Calculated properties

| compound | system | theory | remark | site-averaged Zr polar displacement δ_a [Å] | mean Zr polar displacement along the b axis [Å] | average polar shift of Zr in the c direction [Å] |
|---|---|---|---|---|---|---|
| SrZrO3 (perovskite, 8 f.u. cell, 1 Zn in place of Sr) | σ = 0, Pm, pseudocubic axes sorted a ≤ b ≤ c | r2SCAN+rVV10 | not checked against measurements; includes local shifts around the defects | 0.026 | 0.000 | 0.060 |
| perovskite-type BaZrO3 with 2 Nd and 1 vacancy, both on the Ba sublattice, per 8 formula units | lowest-energy ordering among those sampled, stress-free, SG Pmm2, pseudocubic lattice parameters ordered a ≤ b ≤ c | GGA-PBEsol | not checked against measurements; includes local shifts around the defects | 0.076 | 0.000 | 0.000 |
| perovskite-phase SrZrO3 with 2 tantalum substituted for zirconium and 1 strontium vacancy for every 8 formula units | most favorable arrangement found, cell and ions relaxed, space group P1, referred to pseudo-cubic axes a ≤ b ≤ c | LDA | not checked against measurements; includes local shifts around the defects | 0.001 | 0.010 | 0.025 |